* PhSH adsorbed on amorphous SiO2 with 4.1 Si-CH3 per nm², adsorbed as the whole molecule, 0.69 per square nanometre: r²SCAN+rVV10 (remark: one small patch, and a learned potential made the glass) closest-contact distance between adsorbate C and surface H atoms not bonded to each other 2.65 Å
* gas-phase reaction MoH2(EtCp)2 → MoH(EtCp)2 + H: r²SCAN+rVV10//PBE0-D3(BJ) (remark: not checked against measurements) molar reaction enthalpy at 298 K 275.5 kJ/mol